First-principles data

rearranged form of fluorinated wurtzite ZnO(10-10), with F, recoil ejection of O from the surface, O atom held by 3 O-Zn bonds to the surface, 1.73 Å below the outermost atom, recoil direction 25° from the outward normal with random open azimuth, 1.34 nm² cell, 0 K by r²SCAN => mean O-Zn bond length between it and the substrate before the kick 1.89 Å, q_Bader of the kicked O (before the kick) -1.20 e, mean Bader charge on the bonded Zn neighbors before the kick 1.35 e